[DFT (r2SCAN)] B1 S4 Sc5 [I4/m]: plasma energy ħω_p = 4.11 eV, r.m.s. Fermi speed = 6.10 ×10⁵ m/s, interconnect figure of merit ρλ = 18.0 ×10⁻¹⁶ Ω m², lowest plasma frequency ωp = 3.90 eV, largest principal value of ωp = 4.49 eV, resistivity–mean free path product along the best axis = 15.4 ×10⁻¹⁶ Ω m²
[DFT (r2SCAN)] Al3 Hf2 Rh1 [P63/mmc]: modulus of the Hf atomic spin moment with SO coupling = 0.31 Bohr magnetons, total spin magnetization with SOC = 1.18 μB per formula unit
[r²SCAN+rVV10] C20H14N2 [P-1]: average atomic basin volume of carbon from Bader analysis = 11.8 Å3, average atomic basin volume of hydrogen from Bader analysis = 6.0 Å3, average atomic basin volume of nitrogen from Bader analysis = 15.4 Å3
[DFT (r2SCAN)] NbAuGaAl [Pmmm]: magnitude of the Ga quadrupole coupling constant = 39.7 MHz, Ga NQR frequency ν_NQR (highest line) = 19.9 MHz, EFG tensor eigenvalue Vzz for Al = 2.84 ×10²¹ V/m², EFG asymmetry parameter η at the Al site = 0.27, magnitude of the Al quadrupole coupling constant = 10.1 MHz, Al NQR frequency ν_NQR (highest line) = 2.97 MHz
[r²SCAN shifted to the HSE06 gap] Ca1 F5 La1 [C2/c]: energy at which direct absorption first reaches 1 per micrometre = 9.06 eV, calculated absorption threshold measured from the band-gap energy = 0.03 eV, energy at which direct absorption first reaches 10 per micrometre = 9.26 eV, α at 589 nm (direct transitions only) = 0.00 per μm, photovoltaic efficiency limit of a 0.5 μm film from direct optical transitions = 0.0 %
[hybrid DFT (HSE06)] C22H20Ag2F6N4O6S2 [P-1]: calculated minimum vertical gap between the valence and conduction bands = 4.14 eV, calculated band gap including spin-orbit coupling = 4.12 eV
[r²SCAN+rVV10] BaInSb [P3m1]: valence-band separation Ev1 − Ev2 = 1.16 eV
[hybrid DFT (HSE06)] Cs2Li2P2S6 [C2/m]: calculated minimum vertical gap between the valence and conduction bands = 3.84 eV, calculated band gap including spin-orbit coupling = 3.65 eV
[DFT (r2SCAN)] Bi1 Se1 Sn1 [P3m1]: r2SCAN-calculated gap in the absence of spin-orbit effects = 0.17 eV
[DFT (r2SCAN)] Al1 Fe2 Ga1 Ir4 [P4/mmm]: total magnetic moment per atom = 1.14 Bohr magnetons per atom
[r²SCAN + SOC] PbBrCl [Pnma]: spin-splitting energy ΔE (VB) = 0.00 meV, VB spin-splitting coefficient α = 0.00 eV Å, energy separation of the spin-split conduction bands = 0.00 meV, spin-splitting coefficient αCB = 0.00 eV Å
[DFT (r2SCAN)] Cu5 La5 Ni2 [C2/m]: plasma energy ħω_p = 2.98 eV, r.m.s. Fermi speed = 3.14 ×10⁵ m/s, interconnect figure of merit ρλ = 18.6 ×10⁻¹⁶ Ω m², lowest plasma frequency ωp = 2.46 eV, largest principal value of ωp = 3.47 eV, resistivity–mean free path product along the best axis = 14.0 ×10⁻¹⁶ Ω m²
[DFT (r2SCAN)] Ca2 Ga5 Zn12 [R-3m]: EFG tensor eigenvalue Vzz for Ca = 0.29 ×10²¹ V/m², EFG asymmetry parameter η at the Ca site = 0.00, magnitude of the Ca quadrupole coupling constant = 0.289 MHz, Ca NQR frequency ν_NQR (highest line) = 0.062 MHz
[DFT (r2SCAN)] In2 Sn1 Y1 [I-4m2]: DOS at the Fermi level = 0.43 per eV per atom
[DFT (r2SCAN)] ZrVCo [Imma]: largest magnetic moment from the spin density integrated over an atomic sphere = 0.42 Bohr magnetons, mean spin splitting ⟨ΔEs⟩ of the filled bands (topmost 1 eV) = 0.044 eV, average spin splitting in the lowest 1 eV of unoccupied states = 0.052 eV, E(best non-AM order) − E(best AM order) = -3.4 meV per magnetic atom
[r²SCAN+rVV10] Cd1 H10 N4 O8 S2 [P-1]: elastic stiffness C24 = -4.2 GPa, elastic stiffness C25 = 5.1 GPa, elastic stiffness C26 = 8.0 GPa, elastic stiffness C34 = -5.7 GPa, elastic stiffness C35 = -1.1 GPa, elastic stiffness C36 = -6.0 GPa
[DFT (r2SCAN)] Ca4Ag2Zn [R-3m]: ħω_p (intraband, unscreened) = 3.49 eV, minimum unscreened plasma energy over polarizations = 3.43 eV, lowest plasmon excitation energy = 10.22 eV, plasmonic quality factor −ε1/ε2 at 633 nm = 2.0, solar energy absorption of an opaque layer = 30 %, visible transmittance T_vis at a film thickness of 10 nm = 61 %
[r²SCAN shifted to the HSE06 gap] H6 Ir2 Mg1 Th1 [R-3m]: calculated absorption threshold measured from the band-gap energy = 0.92 eV, energy at which direct absorption first reaches 10 per micrometre = 1.99 eV, α at 589 nm (direct transitions only) = 17 per μm, photovoltaic efficiency limit of a 0.5 μm film from direct optical transitions = 10.3 %
[DFT (r2SCAN)] Rb8Au3O2 [P-1]: ΔEf = -0.59 eV/atom
[DFT (r2SCAN)] C2 O6 Rb1 Sb1 [C2/c]: convex hull distance ΔE_hull = 18 meV per atom, cohesive energy Ec = 5.09 eV/atom, D_calc = 3.44 g cm⁻³, spin-orbit-corrected formation energy per atom = -1.528 eV/atom
[r²SCAN+rVV10] C15H21BrO2 [P21]: cell volume per atom = 8.3 A^3/atom
[DFT (r2SCAN)] Pd9 Ta2 Zn1 [P4/mmm]: σ_abs/V for a small spherical nanoparticle in water at λ = 400–700 nm = 8.5 μm²/μm³, σ_abs/V for a small spherical nanoparticle in water at λ = 700–1350 nm = 2.1 μm²/μm³
[DFT (r2SCAN)] Ga2 Mg1 Rh2 Sr1 [P-3m1]: EFG tensor eigenvalue Vzz for Sr = -3.14 ×10²¹ V/m², EFG asymmetry parameter η at the Sr site = 0.00, magnitude of the Sr quadrupole coupling constant = 23.1 MHz, Sr NQR frequency ν_NQR (highest line) = 3.86 MHz, EFG tensor eigenvalue Vzz for Mg = 1.65 ×10²¹ V/m², EFG asymmetry parameter η at the Mg site = 0.00
[r²SCAN+rVV10] La4 N2 Sb3 [C2/m]: Re(ε) at 633 nm = 8.4, imaginary permittivity ε″ at 633 nm = 5.8
[DFT (r2SCAN)] Ag3 Ga2 Zn1 [Pmmn]: EFG tensor eigenvalue Vzz for Zn = -3.09 ×10²¹ V/m², EFG asymmetry parameter η at the Zn site = 0.14, magnitude of the Zn quadrupole coupling constant = 9.12 MHz, Zn NQR frequency ν_NQR (highest line) = 2.72 MHz, EFG tensor eigenvalue Vzz for Ga = -4.24 ×10²¹ V/m², EFG asymmetry parameter η at the Ga site = 0.34
[r²SCAN+rVV10 shifted to the HSE06 gap] TaVSe3 [C2/m]: calculated absorption threshold measured from the band-gap energy = 0.07 eV, energy at which direct absorption first reaches 10 per micrometre = 1.22 eV, α at 589 nm (direct transitions only) = 37 per μm, photovoltaic efficiency limit of a 0.5 μm film from direct optical transitions = 18.6 %
[DFT (r2SCAN)] Ga1 In6 Sn2 [C2/m]: Ga 4p orbital occupancy per atom = 1.8, normalized first moment of the occupied Ga 4p projected density of states about EF = -3.77 eV, Sn 5s orbital occupancy per atom = 1.5, normalized first moment of the occupied Sn 5s projected density of states about EF = -6.57 eV, Sn 5p orbital occupancy per atom = 2.3, normalized first moment of the occupied Sn 5p projected density of states about EF = -3.16 eV
[DFT (r2SCAN)] Al1 Cu1 Zn4 [Fmmm]: Cu 3d projected DOS at the Fermi level (states/eV per Cu atom) = 0.048, Zn 3d projected DOS at the Fermi level (states/eV per Zn atom) = 0.006, Al 3p projected DOS at the Fermi level (states/eV per Al atom) = 0.27
[hybrid DFT (HSE06)] Nb1 Te2 [R-3m]: maximum absolute local magnetic moment on Nb (atomic-sphere integration) = 0.70 Bohr magnetons
[DFT (r2SCAN)] Cu6Hg3As4S12 [R3]: hole eff. mass (ab plane) = 0.65 m₀, mh* (∥ c) = 1.3 m₀
[DFT (r2SCAN)] MgNi8 [I4/mmm]: Ni 3d orbital occupancy per atom = 8.9, normalized first moment of the occupied Ni 3d projected density of states about EF = -2.14 eV
[DFT (r2SCAN)] Cr2 Ru1 V3 [P4/mmm]: bulk modulus B = 172 GPa